DFT results

With rev-vdW-DF2, we obtain for the band of the antisymmetric Mo-Cl stretch of Cl bonded to Mo (mixed with the skeletal bend at Mo bonded to four Cl and two O; skeletal bend at Si bonded to four O; 2 modes per cell) at the reacting site before the step O-H* + O-MoCl4* → (O)2MoCl3* + HCl (earlier: MoCl5 binds at O-H and loses Cl as HCl) on amorphous SiO2 with 4.1 OH/nm² (1.5 nm² cell) (remark: not checked against measurements; one small patch, and a learned potential made the glass; less sure, as it couples to atoms that were held) an infrared intensity I⊥ (per cell, field perpendicular to the surface plane) of 6.1 km/mol.
With GGA-PBEsol, we obtain for the band of the umbrella of GeH3 bonded to Ge (2 modes per cell) at the reacting site after the step Ge2H6(g) → GeH3* + GeH3* (at the two atoms of one dimer (bare Ge and bare Ge)) on (001) face of silicon (2×1 structure, rest of the surface covered with H) (2.4 nm² cell) (remark: not checked against measurements; the product may have lower forms) an infrared intensity I⊥ (per cell, field perpendicular to the surface plane) of 160 km/mol.